{"compound": "gas-phase reaction GeEt4 → GeHEt3 + C2H4", "method": "transition-state theory on ωB97M-V//PBE0-D3(BJ)", "remark": "not checked against measurements", "log10 of the high-pressure-limit rate constant in s⁻¹ at 200 °C": -27.6, "log10 of the high-pressure-limit rate constant in s⁻¹ at 300 °C": -20.3, "log10 of the high-pressure-limit rate constant in s⁻¹ at 400 °C": -15.1}
{"compound": "gas-phase reaction SeH(hmds) → Se + SiMe3(NHSiMe3)", "system": "hmds: bis(trimethylsilyl)amido", "method": "transition-state theory on ωB97M-V//PBE0-D3(BJ)", "remark": "not checked against measurements; the products need a change of spin", "log10 of the high-pressure-limit rate constant in s⁻¹ at 200 °C": -3.2, "log10 of the high-pressure-limit rate constant in s⁻¹ at 300 °C": -0.3, "log10 of the high-pressure-limit rate constant in s⁻¹ at 400 °C": 1.6}
{"compound": "gas-phase reaction SiH(NMe2)3 → Si(NMe2)2 + HNMe2", "method": "transition-state theory on ωB97M(2)//PBE0-D3(BJ)", "remark": "not checked against measurements", "log10 of the high-pressure-limit rate constant in s⁻¹ at 200 °C": -19.7, "log10 of the high-pressure-limit rate constant in s⁻¹ at 300 °C": -13.9, "log10 of the high-pressure-limit rate constant in s⁻¹ at 400 °C": -9.8}
{"compound": "gas-phase reaction Al(nPr)3 → AlH(nPr)2 + propene", "method": "transition-state theory on PBE0-D3(BJ)", "remark": "not checked against measurements; the saddle lies below the separated products", "log10 of the high-pressure-limit rate constant in s⁻¹ at 200 °C": 0.9, "log10 of the high-pressure-limit rate constant in s⁻¹ at 300 °C": 3.1, "log10 of the high-pressure-limit rate constant in s⁻¹ at 400 °C": 4.7}
{"compound": "gas-phase reaction Ge(NEtMe)2 → GeH(NEtMe) + MeN=CHMe", "method": "transition-state theory on ωB97M-V//PBE0-D3(BJ)", "remark": "not checked against measurements", "log10 of the high-pressure-limit rate constant in s⁻¹ at 200 °C": -3.3, "log10 of the high-pressure-limit rate constant in s⁻¹ at 300 °C": -0.3, "log10 of the high-pressure-limit rate constant in s⁻¹ at 400 °C": 1.9}